{"formula": "Fe₆PdPt", "sg": "#225", "case": "+0.5% axial strain in the [001] direction", "xc": "MS2", "density of states within about 0.2 eV of the Fermi level [states/eV per atom]": 1.002, "spin polarisation near the Fermi level [%]": -70.68, "largest spin moment on one atom [μB]": 2.873, "energy relative to the unstrained cell [meV/atom]": -0.107, "uniaxial stress, positive in tension [GPa]": -1.083}
{"formula": "CoGeTi", "sg": "#194", "xc": "LDA", "density of states within about 0.2 eV of the Fermi level [states/eV per atom]": 0.794, "energy relative to the P-62m structure [meV/atom]": 41.60}
{"formula": "LaPd₂Zr₂", "sg": "#139", "xc": "r2SCAN", "density of states within about 0.2 eV of the Fermi level [states/eV per atom]": 0.735}
{"formula": "NbW2S5Te", "sg": "Cm", "case": "-0.5% biaxial strain in the (010) plane", "xc": "r2SCAN+D3(BJ)", "density of states within about 0.2 eV of the Fermi level [states/eV per atom]": 0.331, "energy relative to the unstrained cell [meV/atom]": 0.493, "mean in-plane stress, positive in tension [GPa]": -0.652}